Simulation summary

Pt7Rh4Ru in No. 164
functional: PET-OMAD-S (machine-learned potential)
formation energy per atom: 0.00 eV per atom